Within HSE06 on r2SCAN+rVV10 geometries, the 180° domain wall on (11-20) in R3c LiTaO3 (the Y wall) (remark: not checked against measurements) is found to have an Ea for one-step motion of the whole domain wall, per unit area of 19.9 mJ/m². Within HSE06 on r2SCAN+rVV10 geometries, a 180° domain wall of (010) orientation in ZrO2 in its polar orthorhombic Pca2_1 structure (tetragonal pattern retained, polar layers in registry, εa = 0% and εb = -3% normal to the polar axis) (remark: not checked against measurements) is found to have a wall-migration barrier for the entire wall advancing one step, each O staying in its own cation tetrahedron of 17.5 mJ/m². the 180° domain wall on (100) in polar orthorhombic (Pca21) Hf0.5Zr0.5O2 (with the tetragonal pattern kept and the polar layers shifted by half a cell, cations ordered in planes that alternate along c, at -3% biaxial strain across the polar axis) was studied in HSE06 on r2SCAN+rVV10 geometries (remark: not checked against measurements), where its wall-migration barrier for the entire wall advancing one step, each O staying in its own cation tetrahedron equals 4.0 mJ/m². a 180° domain wall of (100) orientation in HfO2 in its polar orthorhombic Pca2_1 structure (under -1% biaxial strain in the plane perpendicular to the polar axis, tetragonal pattern retained, polar layers displaced by ½ unit cell) was studied in HSE06 on r2SCAN+rVV10 geometries (remark: not checked against measurements; no true barrier, as the top lies below an end in this method), where its wall-migration barrier for the entire wall advancing one step, each O staying in its own cation tetrahedron equals -0.3 mJ/m².